Simulation summary

vdW-DF-cx predicts that IrCdCsCl6 [#149] has a lowest optical-branch frequency at the BZ center (negative for an imaginary mode) of 31.25 cm^-1. PET-OMat-S (machine-learned potential) gives Hf3PdO [Cmcm] a lowest optical-branch frequency at the BZ center (negative for an imaginary mode) of 59.92 cm^-1. rVV10 predicts that C8H7BrS2 [P-1] has a lowest optical-branch frequency at the BZ center (negative for an imaginary mode) of 27.16 cm^-1. HSEsol gives AlCr2YO6 [#146] a lowest optical-branch frequency at the BZ center (negative for an imaginary mode) of 174.4 cm^-1. MACE-MPA-0 (machine-learned potential) predicts that CaMgTi4O10 [Amm2] has a lowest optical-branch frequency at the BZ center (negative for an imaginary mode) of 84.51 cm^-1. r2SCAN+D3(BJ) predicts that carbon dioxide [#136] has a lowest optical-branch frequency at the BZ center (negative for an imaginary mode) of 102.8 cm^-1. GGA-PBEsol predicts that RhCu3Nb4 [#47] has a lowest optical-branch frequency at the BZ center (negative for an imaginary mode) of 93.88 cm^-1. GGA-PBEsol gives ZrCu2Te3 [#44] a lowest optical-branch frequency at the BZ center (negative for an imaginary mode) of 10.95 cm^-1. PET-OMat-S (machine-learned potential) gives antimony(III) telluride [#43] (remark: doubtful: it relaxed to a cell whose proportions differ from the given one's by over 8%) a lowest optical-branch frequency at the BZ center (negative for an imaginary mode) of 11.21 cm^-1. PET-OMat-S (machine-learned potential) predicts that InCuBa [#12] has a lowest optical-branch frequency at the BZ center (negative for an imaginary mode) of 60.04 cm^-1. PET-OMat-S (machine-learned potential) gives NbSc2Sb [#123] a lowest optical-branch frequency at the BZ center (negative for an imaginary mode) of 124.5 cm^-1. Tersoff (force field) predicts that beryllia [#136] (-0.5% biaxial strain in the (001) plane) has a lowest optical-branch frequency at the BZ center (negative for an imaginary mode) of 178.9 cm^-1. SevenNet-l3i5 (machine-learned potential) gives Ni5Pd3 [#65] a lowest optical-branch frequency at the BZ center (negative for an imaginary mode) of 83.39 cm^-1. rVV10 predicts that RhCu2Cl6 [#148] has a lowest optical-branch frequency at the BZ center (negative for an imaginary mode) of 55.29 cm^-1. PET-OMat-S (machine-learned potential) gives Au3PS4 [I-42m] a lowest optical-branch frequency at the BZ center (negative for an imaginary mode) of -40.93 cm^-1. MACE-MPA-0 (machine-learned potential) predicts that Al4Au3Ru [#123] has a lowest optical-branch frequency at the BZ center (negative for an imaginary mode) of -27.62 cm^-1.